DFT results

| compound | space group | case | measured | functional | cohesive energy [eV per atom] |
|---|---|---|---|---|---|
| AlB2-type YB2 | P6/mmm | - | - | r²SCAN | 6.13 |
| orthorhombic Ag₄V₂O₇ (silver pyrovanadate) | Pbca | - | - | r²SCAN | 4.60 |
| CoF2 | P42/mnm | on the r2SCAN+U structure | cohesive energy = 4.37 eV per atom (heats of formation) | RPA | 4.10 |
| Gd3Ga5O12 | Ia-3d | - | - | r²SCAN | 5.79 |
| orthorhombic PbB₄O₇ (lead tetraborate) | Pmn2₁ | structure relaxed at the r²SCAN level | - | RPA | 6.01 |
| 1T-TiSe2 | P-3m1 | - | cohesive energy = 4.49 eV per atom (heats of formation) | r2SCAN+rVV10 | 4.74 |
| orthorhombic silicon monophosphide | - | - | - | r²SCAN | 4.22 |
| chalcopyrite copper aluminium disulphide | - | - | - | r²SCAN | 4.32 |
| chalcopyrite-type zinc tin antimonide | - | - | - | r2SCAN+rVV10 | 2.77 |
| CuAl2-type iron hemiboride | - | - | - | r²SCAN | 5.42 |
| orthorhombic Ba₄B₁₁O₂₀F | Cmc2₁ | - | - | r2SCAN+rVV10 | 6.72 |
| tetragonal WSi2 | I4/mmm | - | - | r²SCAN | 6.08 |